First-principles data

Within r2SCAN on HSE06 geometries, a vacancy of O next to interstitial H in monoclinic ZrO2 (space group P21/c) (charge -2, spin 1/2, on the O site with 4 Zr at a mean 2.21 Å, about C1 symmetry, nucleus: Zr with 1 H at 2.07 Å and 6 O at 2.07 to 2.31 Å, 3.27 Å from the atom with the most spin) (remark: hardly checked against measurements for such a metal; much of the isotropic part may be the PAW potential's error; the isotropic part is numerically unsure by about 3 MHz; the orbital term is left out, and may be large; the isotropic part lacks core polarization; in a test radical the isotropic part was over 25% off the all-electron value) is found to have an isotropic ⁹¹Zr HFCC of 1.18 MHz.